Computed values

* cubic Si$_7$C (P-43m, no. 215): Tersoff (force field) highest Γ-point phonon frequency of the simulation cell 817.3 cm^-1, mixing energy relative to C and Si in the Fd-3m structure -33.45 meV per atom
* cubic gallium nitride: r²SCAN highest Γ-point phonon frequency of the simulation cell 688.3 cm^-1
* orthorhombic Sc$_2$GaN$_3$ (Cmc2$_1$, no. 36): PBEsol highest Γ-point phonon frequency of the simulation cell 664.4 cm^-1
* hexagonal silicon carbide (P-6m2, no. 187): SevenNet-l3i5 (machine-learned potential) highest Γ-point phonon frequency of the simulation cell 903.4 cm^-1